formula & space group & case & theory & binding energy of the lowest direct exciton [eV] & refractive index at 589 nm with excitons & experiment \\
\hline
alpha-cristobalite SiO2 & P41212 & -0.5% biaxial strain in the (001) plane & G0W0+BSE & 1.290 & 1.478 & unstrained SiO2 (α-cristobalite, P41212): refractive index 1.48 (at 589 nm, single value listed); unstrained SiO2 (α-quartz, P3121): exciton binding energy 0.6 eV (single crystal, approximate, absorption edge minus first exciton peak) \\